Computed values

trigonal In$_3$AlN$_2$P$_2$ (P3m1) was studied in DFT (PBEsol), where its formation energy from the elements equals -0.04 eV/atom.

IrPtCuAl3 (P4mm) was studied in DFT (PBE), where its formation energy from the elements equals -0.69 eV/atom.

Within SevenNet-0 (machine-learned potential), trigonal HgCu$_7$S$_6$Te$_2$ (P3m1) is found to have a formation energy from the elements of -0.12 eV/atom.

B4 ZnO was studied in DFT (r2SCAN) (remark: doubtful: it includes the strain energy of another functional's geometry), where its formation energy from the elements equals -1.66 eV/atom. As measured, ZnO (P63mc) has a formation enthalpy of -350.5 kJ/mol, or -1.816 eV/atom (wurtzite, 298.15 K).

Within PBE+D3, trigonal InGa$_3$TeSe$_3$ (P3m1) (remark: doubtful: it includes the strain energy of another functional's geometry) is found to have a formation energy from the elements of -0.49 eV/atom.

trigonal SnReS$_2$Se$_2$ (P3m1) was studied in DFT-LDA (remark: doubtful: it includes the strain energy of another functional's geometry), where its formation energy from the elements equals -0.21 eV/atom.

orthorhombic Nb$_2$Ti$_6$Si$_7$Ge (Pmmm) was studied in DFT (r2SCAN), where its formation energy from the elements equals -0.46 eV/atom.

Within PET-OMAD-S (machine-learned potential), Zn2SSe (F-43m) is found to have a formation energy from the elements of -0.74 eV/atom.

cubic RbSnBr$_3$ (Pm-3m) was studied in DFT (PBEsol), where its formation energy from the elements equals -1.30 eV/atom.

tetragonal ordered Ta$_{0.5}$Nb$_{0.5}$O$_2$ (P-42$_1$m) was studied in DFT-LDA (remark: doubtful: it includes the strain energy of another functional's geometry), where its formation energy from the elements equals -3.11 eV/atom.

trigonal In$_4$Ga$_4$SSe$_7$ (P3m1) was studied in r²SCAN+D3(BJ), where its formation energy from the elements equals -0.66 eV/atom.

CrPtAs (P-62m) was studied in SevenNet-0 (machine-learned potential), where its formation energy from the elements equals -0.19 eV/atom.